1. α-gallium(III) oxide, Ni_Ga center: DD-RSH-CAM (remark: less sure for a partly filled d or f shell; the carriers may be the host's own; a charge may not be stable; the host's gap may be too wide; this method missed its lab check) triple donor level (2+/3+) above E_v 0.97 eV, triple donor level (2+/3+) below E_c 4.93 eV, transition level (0/2+) above E_v 1.33 eV, transition level (0/2+) below E_c 4.57 eV
2. cubic yttria, B_O center: hybrid DFT (HSE06) (remark: an unsure finite-size correction; the host's gap may be too narrow) transition level (4+/5+) above E_v 2.51 eV, transition level (4+/5+) below E_c 3.14 eV
3. vacancy on an outer site of N in free-standing monolayer MoSi2N4: r2SCAN+rVV10 with spin–orbit coupling (remark: such values missed their lab check) donor level (0/+) above E_v 0.30 eV, donor level (0/+) below E_c 1.61 eV, ε(+1/0) − E_vac -5.18 eV, acceptor level (−/0) above E_v 1.34 eV, acceptor level (−/0) below E_c 0.56 eV, ε(0/-1) − E_vac -4.13 eV
4. alpha-aluminum oxide in R-3c, rhombohedral, Pd_Al center: DD-RSH-CAM (remark: less sure for a partly filled d or f shell; the host's gap may be too wide) donor level (0/+) above E_v 3.76 eV, donor level (0/+) below E_c 6.22 eV, acceptor level (−/0) above E_v 4.31 eV, acceptor level (−/0) below E_c 5.67 eV, double acceptor level (2−/−) above E_v 7.02 eV, double acceptor level (2−/−) below E_c 2.96 eV
5. wurtzite aluminum nitride in P63mc, hexagonal, Be_Al–V_Al, overall spin moment 1 μB when the defect charge is +1, 0 μB when it is 0, metastable arrangement when it is +1: DD-r2SCAN (remark: the same atoms are lower as another defect; may be a broken-symmetry spin state; the spin is unsure) donor level (0/+) above E_v 1.11 eV, donor level (0/+) below E_c 5.54 eV
6. zinc-blende indium(III) arsenide, B_i center: HSE06 + a hydrogenic model with r2SCAN's band mass (remark: a lower state may be missing; spin-orbit coupling matters here, and is left out; this method missed its lab check) donor level (0/+) above E_v 0.43 eV, donor level (0/+) below E_c 0.00 eV
7. β-Si3N4 in P63/m, C on N's site, on the N site with 3 Si neighbours at a mean 1.73 Å, net spin 1 μB at charge 0 and 0 μB at charge -1, in a metastable form at charge -1: HISS (remark: this method missed its lab check) acceptor level (−/0) above E_v 3.07 eV, acceptor level (−/0) below E_c 3.55 eV
8. CuAu-ordered Ga0.5Al0.5As in P-4m2, tetragonal, Hf_Al center, ordered alloy: G₀W₀@r2SCAN + r2SCAN relaxation energies (remark: spin-orbit coupling matters here, and is left out; less sure for a partly filled d or f shell; not converged with the cell's size; not checked against measurements) donor level (0/+) above E_v 1.61 eV
9. an adatom of Sb on free-standing monolayer InSe: dielectric-dependent range-separated hybrid r2SCAN (remark: such values missed their lab check) donor level (0/+) above E_v 1.70 eV, donor level (0/+) below E_c 1.48 eV, ε(+1/0) − E_vac -5.25 eV
10. P_Se point defect in suspended monolayer 1T-SnSe2: r2SCAN+rVV10 (remark: the same atoms are lower as another defect; such values missed their lab check) double donor level (+/2+) above E_v -0.42 eV, double donor level (+/2+) below E_c 1.53 eV, ε(+2/+1) − E_vac -6.76 eV, transition level (−/+) above E_v 0.60 eV, transition level (−/+) below E_c 0.51 eV, ε(+1/-1) − E_vac -5.74 eV
11. ordered Hf0.5Zr0.5O2 in P-1, triclinic, Gd_Zr center, ordered alloy: hybrid DFT (HSE06) (remark: the host's gap may be too narrow; not checked against measurements; 4f levels left out) transition level (−/+) above E_v 0.86 eV, transition level (−/+) below E_c 4.59 eV
12. rutile germania, N_i center: DD-RSH-CAM (remark: a lower state may be missing; the host's gap may be too wide; this method missed its lab check) donor level (0/+) above E_v 2.65 eV, donor level (0/+) below E_c 2.59 eV, acceptor level (−/0) above E_v 4.22 eV, acceptor level (−/0) below E_c 1.02 eV
13. rutile titania, N_i center: r2SCAN with HSE06 band edges (remark: a lower state may be missing; the host's gap is unsure) transition level (−/3+) above E_v 1.82 eV, transition level (−/3+) below E_c 1.56 eV, transition level (3−/−) above E_v 2.63 eV, transition level (3−/−) below E_c 0.75 eV
14. rutile MgF2 in P42/mnm, interstitial O: hybrid DFT (HSE06) (remark: a lower state may be missing; the host's gap may be too narrow; this method missed its lab check) donor level (0/+) above E_v 1.55 eV, donor level (0/+) below E_c 7.91 eV, acceptor level (−/0) above E_v 4.88 eV, acceptor level (−/0) below E_c 4.58 eV
15. cadmoselite (cadmium selenide), Zr_Cd center: r2SCAN+rVV10 with HSE06 band edges + a polaron self-interaction correction (remark: spin-orbit coupling matters here, and is left out; less sure for a partly filled d or f shell) double donor level (+/2+) above E_v 1.46 eV, double donor level (+/2+) below E_c 0.12 eV
16. Hf_S point defect in suspended monolayer 1T-HfS2: r2SCAN+rVV10 with spin–orbit coupling (remark: such values missed their lab check) double donor level (+/2+) above E_v 0.75 eV, double donor level (+/2+) below E_c 0.81 eV, ε(+2/+1) − E_vac -5.89 eV, donor level (0/+) above E_v 1.18 eV, donor level (0/+) below E_c 0.38 eV, ε(+1/0) − E_vac -5.46 eV
17. V atom inserted into amorphous SiO2, energetically preferred site of each cell, arithmetic mean over cells: DFT (r2SCAN) (remark: not checked against measurements; a learned potential made the glass) triple donor level (2+/3+) above E_v 0.01 eV, double donor level (+/2+) above E_v 3.12 eV, donor level (0/+) above E_v 3.89 eV
18. an adatom of Cr on free-standing monolayer h-BN: hybrid DFT (HSE06) (remark: such values missed their lab check) donor level (0/+) above E_v 1.65 eV, ε(+1/0) − E_vac -4.92 eV
19. wurtzite gallium(III) nitride in P63mc, hexagonal, V_Ga center, M_tot = 3 μ_B at q = 0, M_tot = 2 μ_B at q = -1: HISS (remark: the spin is unsure; this method missed its lab check) acceptor level (−/0) above E_v 1.84 eV, acceptor level (−/0) below E_c 2.22 eV
20. vacancy of Se in free-standing monolayer PdSe2 (pentagonal): hybrid DFT (HSE06) (remark: such values missed their lab check) double acceptor level (2−/−) above E_v 2.53 eV, double acceptor level (2−/−) below E_c -0.31 eV, ε(-1/-2) − E_vac -3.45 eV
21. Ag on S's site in free-standing monolayer 2H-WS2: r2SCAN+rVV10 with spin–orbit coupling (remark: such values missed their lab check) donor level (0/+) above E_v 0.53 eV, donor level (0/+) below E_c 1.18 eV, ε(+1/0) − E_vac -5.19 eV, acceptor level (−/0) above E_v 1.62 eV, acceptor level (−/0) below E_c 0.09 eV, ε(0/-1) − E_vac -4.11 eV
22. ZrO2 in P42/nmc, Bi on Zr's site: r2SCAN with HSE06 band edges (remark: spin-orbit coupling matters here, and is left out; the host's gap may be too narrow; this method missed its lab check) transition level (−/+) above E_v 2.18 eV, transition level (−/+) below E_c 3.53 eV
23. wurtzite indium(III) nitride in P63mc, hexagonal, C_i center: DD-RSH-CAM + a hydrogenic model with r2SCAN's band mass (remark: an unsure finite-size correction; a lower state may be missing; this method missed its lab check) transition level (3+/4+) above E_v 0.60 eV, transition level (3+/4+) below E_c 0.09 eV, triple donor level (2+/3+) above E_v 0.63 eV, triple donor level (2+/3+) below E_c 0.05 eV, double donor level (+/2+) above E_v 0.66 eV, double donor level (+/2+) below E_c 0.02 eV
24. tungsten(VI) oxide in P21/c, monoclinic, Al_W center: r2SCAN with HSE06 band edges (remark: a charge may not be stable; the host's gap is unsure; the carriers probably lie mostly on the host's atoms) double donor level (+/2+) above E_v 1.22 eV, double donor level (+/2+) below E_c 1.88 eV, donor level (0/+) above E_v 1.26 eV, donor level (0/+) below E_c 1.84 eV